Simulation summary

* α-cristobalite SiO2(101) with 4.9 single silanols per nm², those unreacted O-H bonds that were held in place (5 per cell) around the step O-SiMe3* + InMe3 → O-InMe2* + SiMe4 (earlier: SiMe3(NMe2) binds at O-H and loses NMe2 as HNMe2), 1.6 nm² cell: finite-field PBEsol (remark: not checked against measurements; another conformer than in r2SCAN+rVV10; the product may have lower forms; each bond is taken as a local mode) summed infrared intensity of their stretches (after the step, field normal to the surface) 27 km/mol
* β-Si3N4(0001) surface terminated with 6.0 NH2 and 6.0 NH per nm², those unreacted N-H bonds that were held in place (16 per cell) around the step N-HfCl3* + NH3 → N-HfCl2(NH2)* + HCl (earlier: HfCl4 binds at N-H and loses Cl as HCl), supercell cross-section 1.5 nm²: finite-field PBEsol (remark: not checked against measurements; the product may have lower forms; each bond is taken as a local mode) summed infrared intensity of their stretches (after the step, field normal to the surface) 111 km/mol